HBiSe2O6 in Cc, sheet, 2 layers by HSE06+D3 (remark: doubtful) -> electron affinity (EA) 1.9 eV
YSr2SbO6 in R-3, rhombohedral by SevenNet-l3i5+D3(BJ) (machine-learned potential) -> lowest q = 0 optical phonon frequency ν_opt (minus sign if imaginary) 43.80 cm^-1